PBEsol ΔSCF on r2SCAN+rVV10 geometries gives a surface Ru atom (bonded to 9 Ru, and to 2 C and Ru of the adsorbate; level with the adsorbate-free surface's top heavy atom) beside the adsorbed product of the step Ru(dmbd)(CO)3 → Ru(dmbd)(CO)2* + CO* (dmbd = 2,3-dimethylbutadiene) on bare Ru(0001) slab (adsorbed at an areal density of 0.99/nm²) (remark: its lab check passed, but had no case like this; the product may have lower forms) a core-level Ru 3d5/2 binding energy (from the Fermi level, calibrated to one measured line) of 279.81 eV and a core-level Ru 3d5/2 binding-energy shift (relative to the substrate's own line) of -0.18 eV.